MGGAC predicts that Mo substituting for Ta in Ta2O5 (Cmmm) (8.33% Mo) has a net spin magnetization integrated over the cell of 0.999 μ_B and a highest spin magnetic moment among all atomic sites of 0.873 μ_B. LDA predicts that Cd_In in monoclinic In₂MnZr₂S₆ (C2/m) (1 of 6 replaced) (remark: not the ground state; doubtful: the moment doesn't fit the electron count, so bands are partly filled on this k-mesh) has a net spin magnetization integrated over the cell of 14.29 μ_B and a highest spin magnetic moment among all atomic sites of 4.209 μ_B. PBEsol gives Oᵢ[0] in tetragonal LiVO₂ (I4₁/amd) (32 atoms per supercell) (remark: doubtful) a net spin magnetization integrated over the cell of 0.003 μ_B. PBEsol gives Te_Cl in tetragonal K₂OsO₂Cl₄ (I4/mmm) (1 of 16 replaced) a net spin magnetization integrated over the cell of 1 μ_B and a highest spin magnetic moment among all atomic sites of 0.345 μ_B. PBEsol gives Cu_Ti in layered perovskite strontium orthotitanate (1 of 5 replaced) a net spin magnetization integrated over the cell of 1 μ_B and a highest spin magnetic moment among all atomic sites of 0.331 μ_B. MS-B86bl predicts that Lu_Hf in orthorhombic HfSi₂C₃ (Imm2) (1 of 9 replaced) has a net spin magnetization integrated over the cell of 1 μ_B and a highest spin magnetic moment among all atomic sites of 0.147 μ_B. r2SCAN predicts that Sn substituting for P (4-fold site) in RbKAuP (Amm2) (1 in 8) has a net spin magnetization integrated over the cell of 1 μ_B and a highest spin magnetic moment among all atomic sites of 0.166 μ_B. PBEsol predicts that Ta_Fe[0] in cubic TiTaFeCo (F4̄3m) (32 atoms per supercell) (remark: doubtful) has a net spin magnetization integrated over the cell of 11.05 μ_B. r2SCAN+D3(BJ) predicts that V_Zn[0] (site 2 of 2) in orthorhombic ordered Mg₀.₄Zn₀.₆S (Imm2) (30 atoms per supercell) has a net spin magnetization integrated over the cell of 2 μ_B and a highest spin magnetic moment among all atomic sites of 0.318 μ_B. r2SCAN+rVV10 predicts that Bi_S (site 2 of 3) in monoclinic SnGeS₃ (P2₁/c) (1 of 24 replaced) has a net spin magnetization integrated over the cell of 1 μ_B and a highest spin magnetic moment among all atomic sites of 0.222 μ_B. optPBE-vdW predicts that In_Ta in monoclinic Ba₂LaTaO₆ (C2/m) (1 of 4 replaced) (remark: doubtful: the moment doesn't fit the electron count, so bands are partly filled on this k-mesh) has a net spin magnetization integrated over the cell of 1.846 μ_B and a highest spin magnetic moment among all atomic sites of 0.178 μ_B. r2SCAN gives Zn_Al (site 2 of 2) in tetragonal HgAl₂S₄ (I4̄) (1 of 16 replaced) a net spin magnetization integrated over the cell of 1 μ_B and a highest spin magnetic moment among all atomic sites of 0.103 μ_B. SOGGA predicts that Pb_Ti in orthorhombic ordered TiCl₁.₅I₁.₅ (Amm2) (1 of 8 replaced) (remark: doubtful: the moment doesn't fit the electron count, so bands are partly filled on this k-mesh) has a net spin magnetization integrated over the cell of 2.499 μ_B and a highest spin magnetic moment among all atomic sites of 0.687 μ_B. DD-r2SCANH predicts that V_Rb[0] (9-fold site) in orthorhombic Rb₂PdSSe (Cmc2₁) (30 atoms per supercell) (remark: doubtful) has a net spin magnetization integrated over the cell of 0.999 μ_B. mBEEF gives Li_Mg in cubic Ba₂MgIrO₆ (Fm3̄m) (1 of 4 replaced) (remark: not the ground state; doubtful: the cells may be in different spin or electronic states, so their differences needn't come from the stated change) a net spin magnetization integrated over the cell of 8.041 μ_B. SCAN+rVV10 gives V_Ga[0] in monoclinic ordered NaGaS₀.₅Se₁.₅ (C2) (48 atoms per supercell) a net spin magnetization integrated over the cell of 1 μ_B and a highest spin magnetic moment among all atomic sites of 0.304 μ_B. optB88-vdW predicts that Sb_S in triclinic InHS (P1̄) (1 of 8 replaced) has a net spin magnetization integrated over the cell of 0.999 μ_B and a highest spin magnetic moment among all atomic sites of 0.159 μ_B. TM predicts that Mn_Ge in wurtzite-derived magnesium germanium nitride (1 of 8 replaced) has a net spin magnetization integrated over the cell of 2.999 μ_B and a highest spin magnetic moment among all atomic sites of 2.593 μ_B. PBEsol predicts that Ge_Al (site 2 of 2) in rhombohedral ordered Ga₀.₅Al₀.₅P₀.₁₂₅As₀.₈₇₅ (R3) (1 of 8 replaced) (remark: doubtful) has a net spin magnetization integrated over the cell of 0.403 μ_B and a highest spin magnetic moment among all atomic sites of 0.042 μ_B. LDA predicts that Sn_Ga in tetragonal LiZn₂GaSe₄ (I4̄2m) (1 of 4 replaced) (remark: doubtful) has a net spin magnetization integrated over the cell of 0.000 μ_B and a highest spin magnetic moment among all atomic sites of 0.000 μ_B. PBEsol gives Ni substituting for Al in delafossite AgAlO2 (R-3m) (1 in 7) a net spin magnetization integrated over the cell of 1.001 μ_B and a highest spin magnetic moment among all atomic sites of 0.759 μ_B. r2SCAN+D3(BJ)-ATM predicts that Si_As in monoclinic CsAsH (C2/m) (1 of 12 replaced) has a net spin magnetization integrated over the cell of 1 μ_B and a highest spin magnetic moment among all atomic sites of 0.061 μ_B. vdW-DF-C09 gives Zn_In in orthorhombic ordered In₀.₂₅Al₀.₇₅P₀.₂₅As₀.₇₅ (Pmm2) (1 of 4 replaced) (remark: doubtful) a net spin magnetization integrated over the cell of 0.498 μ_B and a highest spin magnetic moment among all atomic sites of 0.080 μ_B. HISS gives V_Mn[0] in rhombohedral Mg₂CrMn₃S₈ (R3̄m) (28 atoms per supercell) a net spin magnetization integrated over the cell of 23 μ_B and a highest spin magnetic moment among all atomic sites of 3.856 μ_B. PBEsol gives V_Ac[0] in monoclinic Cs₂AcLaS₄ (P2/m) (32 atoms per supercell) a net spin magnetization integrated over the cell of 2.999 μ_B and a highest spin magnetic moment among all atomic sites of 0.228 μ_B. PBEsol gives S_O (site 1 of 3) in tetragonal Ba₂CuSi₂O₇ (P4̄2₁m) (1 of 28 replaced) a net spin magnetization integrated over the cell of 4 μ_B and a highest spin magnetic moment among all atomic sites of 0.606 μ_B. HSE06 gives a neutral Sn vacancy (site 1 of 2) in Cs3RbHg2Sn2 (Pm) (32-atom cell) (remark: doubtful) a net spin magnetization integrated over the cell of 0.250 μ_B and a highest spin magnetic moment among all atomic sites of 0.005 μ_B. LDA gives Hᵢ[0] in monoclinic Ba₆S₅Te (C2/m) (36 atoms per supercell) a net spin magnetization integrated over the cell of 1 μ_B and a highest spin magnetic moment among all atomic sites of 0.130 μ_B. vdW-DF-cx predicts that V_S[0] in trigonal manganese(II) fluorosulfate (MnS₂O₆F₂) (P3̄) (33 atoms per supercell) (remark: doubtful) has a net spin magnetization integrated over the cell of 8.999 μ_B and a highest spin magnetic moment among all atomic sites of 3.131 μ_B. r2SCAN gives V_W[0] (6-fold site) in monoclinic YAgW₂O₈ (C2/m) (24 atoms per supercell) a net spin magnetization integrated over the cell of 2 μ_B and a highest spin magnetic moment among all atomic sites of 0.620 μ_B. PBEsol gives Lu substituting for Nb in fergusonite LaNbO4 (C2/c) (1 in 4) a net spin magnetization integrated over the cell of 2 μ_B and a highest spin magnetic moment among all atomic sites of 0.391 μ_B. r2SCAN gives Ti_V in cubic zirconium vanadate (Pa3̄) (1 of 8 replaced) a net spin magnetization integrated over the cell of 0.998 μ_B and a highest spin magnetic moment among all atomic sites of 0.246 μ_B.